Simulation summary

compound & space group & case & functional & theoretical band gap [eV] \\
\hline
AuC$_{2}$HgTa$_{4}$ & P$\bar{6}$m2, #187 & - & r2SCAN & 0.00 \\
AgS$_{4}$Zn$_{2}$ & Fd$\bar{3}$m, #227 & fixed Co$_{2}$AgS$_{4}$ cell & PBEsol & 0.00 \\